First-principles data

hexagonal CsXe34I [P-6m2, #187] by rev-vdW-DF2 -> volume 57.7 Å³/atom
NaNb3Bi2 [P4/mmm] by r2SCAN -> volume 22.7 Å³/atom
beta-sodium metaaluminate by HSE06 -> volume 12.3 Å³/atom
rhombohedral In3LuO6 [R-3, #148] by r2SCAN -> volume 13.0 Å³/atom
trigonal Mn2Y2Ca2O9 [P321, #150] by HSE06 -> volume 11.8 Å³/atom
orthorhombic Sn9Ag8ReMg6Sc3 [Imm2, #44] by r2SCAN -> volume 22.7 Å³/atom
PdTe4 [Pmna] by r2SCAN+rVV10 -> volume 28.1 Å³/atom
monoclinic Pd2BiTe3 [Cm, #8] by vdW-DF-cx -> volume 24.7 Å³/atom
monoclinic LiGeSeS [C2/m, #12] by r2SCAN+D4 -> volume 24.4 Å³/atom
monoclinic AlNi2AgO6 [C2/m, #12] by r2SCAN -> volume 11.4 Å³/atom
triclinic Sn(AsO4)(OH)·H2O [P-1, #2] by r2SCAN -> volume 11.6 Å³/atom
orthorhombic CoPa [Cmcm, #63] by r2SCAN+rVV10 -> volume 18.0 Å³/atom